Calculations on Bi2LiSbO6 (space group #15) with r2SCAN meta-GGA yield an electronic permittivity by r2SCAN of 4.76. Calculations on LaCuOS (space group P4/nmm) with r2SCAN meta-GGA yield an electronic permittivity by r2SCAN of 6.70. With r2SCAN meta-GGA, we obtain for TiGe2O6 (space group #31) an electronic permittivity by r2SCAN of 4.92. Calculations on vacancy-ordered double perovskite Cs2TeBr6 (space group Fm-3m) with r2SCAN meta-GGA yield an electronic permittivity by r2SCAN of 3.96. With r2SCAN meta-GGA, we obtain for Pb2Na2O3 (space group #199) an electronic permittivity by r2SCAN of 5.78. Calculations on Be7Se4S3 (space group #173) with r2SCAN meta-GGA yield an electronic permittivity by r2SCAN of 5.38. Calculations on Li2ZnI4 (space group I-4) with r2SCAN meta-GGA yield an electronic permittivity by r2SCAN of 3.45. Calculations on Ba2GeP4 (space group #122) with r2SCAN meta-GGA yield an electronic permittivity by r2SCAN of 9.23. Calculations on Cs2P4O11 (space group C2) with r2SCAN meta-GGA yield an electronic permittivity by r2SCAN of 2.27. With r2SCAN meta-GGA, we obtain for GaCsS2-mC16 an electronic permittivity by r2SCAN of 3.67. With r2SCAN meta-GGA, we obtain for Pb2OI2 (space group #12) an electronic permittivity by r2SCAN of 6.17. With r2SCAN meta-GGA, we obtain for rhombohedral perovskite cesium trichlorogermanate an electronic permittivity by r2SCAN of 3.71. Calculations on Cs3Rb3Au2N12 (space group #12) with r2SCAN meta-GGA yield an electronic permittivity by r2SCAN of 3.52. With r2SCAN meta-GGA, we obtain for beryllium carbonate (BeCO3) (space group #135) an electronic permittivity by r2SCAN of 2.38. Calculations on SrBaK2As2 (space group #187) with r2SCAN meta-GGA yield an electronic permittivity by r2SCAN of 6.93. Calculations on ScLiS2 (space group #166) with r2SCAN meta-GGA yield an electronic permittivity by r2SCAN of 6.15.